First-principles data

Within r2SCAN, Cs3VO4 [Imm2] is found to have a volume of 24 A^3/atom. tetragonal Ti3Al [I4/mmm] was studied in r2SCAN+D3(BJ)-ATM, where its density of states N(E) averaged over approximately E_F ± 0.2 eV equals 0.943 states/eV per atom and its average electron speed at the Fermi level equals 2.288 10⁵ m/s. tetragonal Rh3CuNi4 [P4/mmm] (constrained to the Rh3CuAl4 lattice) was studied in PBEsol, where its density of states N(E) averaged over approximately E_F ± 0.2 eV equals 1.789 states/eV per atom, its near-E_F spin polarization equals -9.64 % and its largest single-site spin moment (m_max) equals 0.507 μB. Within r2SCAN, orthorhombic V5Ir [Cmmm] is found to have an electron-phonon resistivity at 300 K of 13 μΩ-cm. BaLaZr2O6 [P4/mmm] was studied in MACE-MPA-0 (machine-learned potential), where its ΔH_f equals -3.3 eV atom⁻¹. Within r2SCAN, tetragonal PtNiCu2 [I4/mmm] is found to have a ρλ product along [001] of 9.939 10⁻¹⁶ Ω m² and an energy relative to the P4/mmm phase of 5.10 meV/atom. Within PBEsol, orthorhombic BaMgSO [Cmcm] is found to have a harmonic mean of the directional hole effective masses of 0.748 m0 and a maximum phonon frequency at Γ (simulation cell) of 662.1 1/cm. monoclinic TaSnSi2CGe3 [Cm] was studied in PET-MAD-S 1.6 (machine-learned potential), where its lowest ω_opt(Γ) (< 0 if imaginary) equals 63.46 1/cm. monoclinic Ge2BiSbSe5 [Cm] was studied in HSE06, where its volume equals 28 A^3/atom. Within rVV10, trigonal HfSnSe2Te2 [P-3m1] is found to have a c33 of 36.00 GPa, a c44 of 4.60 GPa and a VRH Poisson's ratio of 0.326. Within PBEsol, cubic MgHf3P4 [Pm-3m] is found to have a lowest ω_opt(Γ) (< 0 if imaginary) of 72.23 1/cm. CdB2O4 [Cccm] was studied in PBEsol, where its volume equals 9 A^3/atom. orthorhombic WPdPt [Cmcm] (+2.4% equibiaxial strain in (100)) was studied in PBEsol+DMFT, where its largest persistent d-electron local moment in the paramagnet equals 0.013 μB, its instantaneous d-shell moment (maximum over sites) equals 0.796 μB and its quasiparticle mass enhancement equals 1.016. Within HSE06, cubic Fe3PdC [Pm-3m] is found to have a lowest ω_opt(Γ) (< 0 if imaginary) of 129.4 1/cm. cubic Ti3Bi [Pm-3n] was studied in r2SCAN, where its ΔH_f equals -0.2 eV atom⁻¹. Within r2SCAN, tetragonal Ta2Ru3Al [P4/mmm] is found to have a ρλ product along [001] of 58.86 10⁻¹⁶ Ω m².